Computed values

## (2×2) phase of fcc-site O on Ir(111) at 1/4 ML coverage, C atom (in C9H15Pt; bonded to 3 H and Pt; 4.0 Å above the adsorbate-free surface's top heavy atom; one of 2 alike) of the adsorbed product of the step Pt(MeCp)Me3 → C9H15Pt* + H* (Pt(MeCp)Me3 dissociates at a C-H bond of the ring's methyl), adsorption density 0.98 nm⁻²
r2SCAN ΔSCF on r2SCAN+rVV10 geometries results
remark: not checked against measurements; the product may have lower forms; a charge-transfer final state, so the main line may lie higher
C 1s BE shift (adsorbate-free surface WF added, ref. C bonded to 3 H and Pt in MeCpPtMe3 gas): 0.35 eV

## clean Pd(111) surface, C atom (in C3H9Si; bonded to 3 H and Si; one of 3 alike) of reacted SiHMe3 (split into C3H9Si (on Pd) and H (on Pd)), adsorption density 0.95 nm⁻²
r2SCAN ΔSCF on r2SCAN+rVV10 geometries results
remark: not checked against measurements; other products may be lower
core-level C 1s binding-energy shift (relative to C bonded to 3 H and Si in gaseous SiHMe3, after adding the adsorbate-free surface's work function): -1.47 eV
initial-state part of the C 1s shift (relative to C bonded to 3 H and Si in gaseous SiHMe3, after adding the adsorbate-free surface's work function): 0.82 eV
final-state (screening) part of the C 1s shift (relative to C bonded to 3 H and Si in gaseous SiHMe3, after adding the adsorbate-free surface's work function): -2.29 eV

## Ru(0001), with a quarter layer of O in hcp hollows (2×2), C atom (bonded to 2 H, N and C; C-N 1.47 Å, C-C 1.52 Å) of intact adsorbed Hf(NEtMe)4, coverage 0.57 per nm²
RPBE ΔSCF on r2SCAN+rVV10 geometries results
remark: not checked against measurements
core-level C 1s binding-energy shift (relative to C bonded to 2 H, N and C in gaseous Hf(NEtMe)4, after adding the adsorbate-free surface's work function): -0.29 eV

## hydroxylated wurtzite ZnO(10-10) bearing terminal OH, bridging OH and H2O at 3.0, 3.0 and 3.0 per nm² respectively, C atom (in C5H7O2; bonded to O and 2 C; one of 2 alike) of reacted acetylacetone (enol) (split into C5H7O2 (on Zn) and H (on O)), adsorption density 0.75 nm⁻²
PBEsol ΔSCF on r2SCAN+rVV10 geometries results
remark: not checked against measurements; other products may be lower; less sure, as electrons probably drifted into a level that the hole pulls down
ΔBE of C 1s with respect to C bonded to O and 2 C in isolated acetylacetone (C-O 1.25 Å, C-C 1.43 to 1.50 Å): -1.38 eV

## α-Al2O3 (R-3c), C on O's site next to F on O's site, charge -3, atom: C with 5 Al at 1.89 to 2.07 Å, part of the defect
PBEsol ΔSCF on r2SCAN geometries results
remark: such values missed their lab check; less sure, as charge may have moved towards the hole
C 1s binding energy minus that of carbon substituting for aluminum in charge state +1: -12.23 eV

## α-cristobalite SiO2(101) with 4.9 single silanols per nm², C atom (in C12H14Hf; bonded to 3 C and Hf; one of 2 alike) of the adsorbed product of the step O-Hf(MeCp)2(OMe)* + H → O-Hf(MeCp)2* + MeOH (earlier: Hf(MeCp)2Me(OMe) binds at O-H and loses Me as CH4), coverage 0.61 per nm²
r2SCAN ΔSCF on r2SCAN+rVV10 geometries results
remark: not checked against measurements; the product may have lower forms
core-level C 1s binding-energy shift (relative to C bonded to 3 C and Hf in gaseous Hf(MeCp)2Me(OMe)): 0.00 eV

## hydrogen-passivated Si0.5Ge0.5(100)-2×1 surface (one H on each dimer atom), C atom (in C2H2; bonded to H and C, and to Ge of the surface) of reacted C2H2 (inserted into a surface Ge-Si bond), adsorption density 0.82 nm⁻²
r2SCAN ΔSCF on r2SCAN+rVV10 geometries results
remark: not checked against measurements; one random arrangement of the alloy; other products may be lower; less sure, as electrons probably drifted into a level that the hole pulls down
C 1s core-level shift with respect to C bound to H and another C in gaseous C2H2: -2.87 eV
final-state term of the C 1s core-level binding energy shift relative to the free C2H2 molecule, C bonded to H and C: -3.47 eV

## gaseous 1,3-butadiene, C atom (bonded to 2 H and C; one of 2 alike), isolated-molecule calculation
CCSD(T) with a fixed core hole on r2SCAN+rVV10 geometries results
shift in C 1s core ionisation energy relative to carbon attached to 4 H in CH4 gas: -0.61 eV

## hydroxylated m-HfO2(-111) with terminal and bridging OH coverages of 2.3 and 2.3 nm⁻², C atom (in C7H9Ru; bonded to H, 2 C and Ru; one of 4 alike) of the adsorbed product of the step O-H* + Ru(EtCp)(dmpd) → O-Ru(EtCp)* + Hdmpd (dmpd = 2,4-dimethylpentadienyl), adsorption density 0.76 nm⁻²
HSE06 ΔSCF on r2SCAN+rVV10 geometries results
remark: not checked against measurements; the product may have lower forms
core-level C 1s binding-energy shift (relative to C bonded to H, 2 C and Ru in gaseous Ru(EtCp)(dmpd), C-C 1.43 Å, C-Ru 2.22 Å): 0.13 eV

## bare NiSi(010), in the setting Pnma, whose b is the shortest axis, C atom (bonded to 3 H and O; one of 4 alike) of intact adsorbed Ti(OMe)4, coverage 0.89 per nm²
r2SCAN ΔSCF on r2SCAN+rVV10 geometries results
remark: not checked against measurements; the thin slab distorts; the surface is metastable, as it has a lower form; partly dissociated, with a bond stretched by over 18%
core-level C 1s binding-energy shift (relative to C bonded to 3 H and O in gaseous Ti(OMe)4, after adding the adsorbate-free surface's work function): -0.39 eV
initial-state part of the C 1s shift (relative to C bonded to 3 H and O in gaseous Ti(OMe)4, after adding the adsorbate-free surface's work function): 1.68 eV
final-state (screening) part of the C 1s shift (relative to C bonded to 3 H and O in gaseous Ti(OMe)4, after adding the adsorbate-free surface's work function): -2.07 eV

## pristine TiN (100) facet, C atom (in C2H5; bonded to 3 H and C; one of 2 alike) of the adsorbed product of the step ZnEt* → Zn* + Et* (earlier: ZnEt2 dissociates at its bond to Et), adsorption density 0.86 nm⁻²
RPBE ΔSCF on r2SCAN+rVV10 geometries results
remark: not checked against measurements; the product may have lower forms
ΔBE (C 1s, adsorbate-free surface WF added) vs. C bonded to 3 H and C in DEZn gas: -2.71 eV

## cubic (zinc-blende) ZnS(110) with a 1:1 H2S:top-layer Zn ratio, one third of the H2S split to SH + H, C atom (in C5H16NSi, which has no bond to the surface; bonded to 3 H and N; one of 2 alike) of reacted SiMe3(NMe2) (turned into C5H16NSi (with H from the slab, with no bond to the surface)), adsorption density 0.82 nm⁻²
r2SCAN ΔSCF on r2SCAN+rVV10 geometries results
remark: not checked against measurements; the surface is metastable, as it has a lower form; other products may be lower
C 1s core-level shift (CLS) from the C site with 3 H and one N as nearest neighbors in an isolated DMATMS molecule: 0.56 eV
initial-state contribution to the C 1s core-level shift relative to C bonded to 3 H and N in gas-phase SiMe3(NMe2): 1.87 eV
final-state component of the C 1s CLS vs C bonded to 3 H and N in Me3SiNMe2(g): -1.31 eV

## clean C54-TiSi2(001), C atom (in C9H17N2Zr; bonded to H, 2 C and Zr; one of 5 alike) of reacted ZrCp(NMe2)3 (split into C9H17N2Zr (on Si and Ti) and C2H6N (on Ti)), adsorption density 0.64 nm⁻²
PBEsol ΔSCF on r2SCAN+rVV10 geometries results
remark: not checked against measurements; the thin slab distorts; the surface is metastable, as it has a lower form; other products may be lower; a charge-transfer final state, so the main line may lie higher
core-level C 1s binding-energy shift (relative to C bonded to H, 2 C and Zr in gaseous ZrCp(NMe2)3, after adding the adsorbate-free surface's work function): -1.11 eV

## bare W(110), C atom (bonded to 2 H, N and C; one of 2 alike) of intact adsorbed trimethyl(pyrrolidino)silane, coverage 0.88 per nm²
PBEsol ΔSCF on r2SCAN+rVV10 geometries results
remark: not checked against measurements
core-level C 1s binding-energy shift (relative to C bonded to 2 H, N and C in gaseous SiMe3(NC4H8), after adding the adsorbate-free surface's work function): -0.46 eV

## clean Rh(111) surface, C atom (bonded to 3 H and C) of intact adsorbed HNEtMe, adsorption density 1.01 nm⁻²
r2SCAN ΔSCF on r2SCAN+rVV10 geometries results
remark: not checked against measurements
core-level C 1s binding-energy shift (relative to C bonded to 3 H and C in gaseous HNEtMe, after adding the adsorbate-free surface's work function): -0.80 eV
initial-state part of the C 1s shift (relative to C bonded to 3 H and C in gaseous HNEtMe, after adding the adsorbate-free surface's work function): 1.54 eV
final-state (screening) part of the C 1s shift (relative to C bonded to 3 H and C in gaseous HNEtMe, after adding the adsorbate-free surface's work function): -2.34 eV

## bare diamond(100), with symmetric dimers (2×1), C atom (bonded to 3 H and C; C-C 1.49 Å) of intact adsorbed acetylacetone (enol), adsorption density 0.99 nm⁻²
r2SCAN ΔSCF on r2SCAN+rVV10 geometries results
remark: not checked against measurements; at best metastable, as a reacted form is lower
C 1s XPS chemical shift vs. C bonded to 3 H and one C (1.49 Å bond to its heavy neighbor) in gaseous acetylacetone: -0.83 eV
initial-state part of the C 1s shift (relative to C bonded to 3 H and C in gaseous Hacac, 1.49 Å from its heavy neighbour): 0.55 eV
final-state (screening) part of the C 1s shift (relative to C bonded to 3 H and C in gaseous Hacac, 1.49 Å from its heavy neighbour): -1.38 eV

## bare MgO(100), C atom (bonded to 3 H and N; one of 4 alike) of intact adsorbed Hf(NEtMe)4, coverage 0.71 per nm²
HSE06 ΔSCF on r2SCAN+rVV10 geometries results
remark: not checked against measurements
C 1s core-level shift (CLS) vs. C bonded to 3 H and N in gas-phase TEMAH, averaged over 4 such atoms: -0.91 eV

## bare CoSi2(111), ending in a Si-Co-Si trilayer, C atom (bonded to N and 2 C; one of 2 alike) of intact adsorbed benzotriazole, coverage 0.91 per nm²
RPBE ΔSCF on r2SCAN+rVV10 geometries results
remark: not checked against measurements
core-level C 1s binding-energy shift (relative to C bonded to N and 2 C in gaseous benzotriazole, a mean over 2 such atoms, after adding the adsorbate-free surface's work function): -0.30 eV

## (2×1)-reconstructed Si(100) surface with one Si–NH2 and one Si–H per dimer, all Si–NH2 on the same side of the row, C atom (bonded to 3 H and Al; one of 2 alike) of intact adsorbed AlMe2(OiPr), adsorption density 0.85 nm⁻²
HSE06 ΔSCF on r2SCAN+rVV10 geometries results
remark: not checked against measurements
C 1s CLS (reference: C bonded to 3 H and Al in AlMe2(OiPr) gas): -2.23 eV

## bare anatase TiO2(101), C atom (bonded to 3 H and C) of intact adsorbed EtSH, coverage 0.86 per nm²
r2SCAN ΔSCF on r2SCAN+rVV10 geometries results
remark: not checked against measurements
Eb(C 1s) − Eb(1s of C bonded to 3 H and C in gaseous EtSH): -0.49 eV
initial-state part of the C 1s shift (relative to C bonded to 3 H and C in gaseous EtSH): 0.63 eV
final-state (screening) part of the C 1s shift (relative to C bonded to 3 H and C in gaseous EtSH): -1.12 eV

## gaseous ethylmethylamine (HNEtMe), C atom (bonded to 3 H and N), isolated-molecule calculation
CCSD(T) with a fixed core hole on r2SCAN+rVV10 geometries results
shift in C 1s core ionisation energy relative to carbon attached to 4 H in CH4 gas: 0.50 eV

## bare GaN(10-10), C atom (bonded to H, O and 2 C) of intact adsorbed AlMe2(OiPr), coverage 1.01 per nm²
HSE06 ΔSCF on r2SCAN+rVV10 geometries results
remark: not checked against measurements; at best metastable, as a reacted form is lower
C 1s XPS chemical shift vs. C bonded to H, O and 2 C in gaseous dimethylaluminium isopropoxide: -0.54 eV

## 4H-SiC/SiO2 heterostructure formed on the polar faces, C atom (bonded to 1 H at 1.08 Å and 3 Si at 1.86 to 1.87 Å; bonded to the added H; 3.9 Å into the 4H-SiC from the interface at the Si face (0001) of 4H-SiC) at a Si vacancy with added 3 H (charge 0; spin moment 1 μB; 3.1 Å into the 4H-SiC from the interface at the Si face (0001) of 4H-SiC) in a stack
HSE06 ΔSCF results
remark: atoms' shifts narrowly missed their lab check; one small model of the interface; the mean of any spin-split line
C 1s core-level shift (CLS) referenced to the average binding energy inside the 4H-SiC with the defect absent: -0.03 eV

## hydroxylated (-111) surface of monoclinic ZrO2 with 4.5 bridging OH groups per nm², C atom (in C9H17N2O3Zr; bonded to H, 2 C and Zr; one of 5 alike) of the adsorbed product of the step O-Zr(C5H5)(NMe2)2* + O3 → O-Zr(C5H5)(NMe2)(NMeCH2-OOOH)* (earlier: ZrCp(NMe2)3 binds at O-H and loses NMe2 as HNMe2), adsorption density 0.75 nm⁻²
HSE06 ΔSCF on r2SCAN+rVV10 geometries results
remark: not checked against measurements; the product may have lower forms
C 1s core-level shift (CLS) vs. C bonded to H, 2 C and Zr in gas-phase ZrCp(NMe2)3: -0.71 eV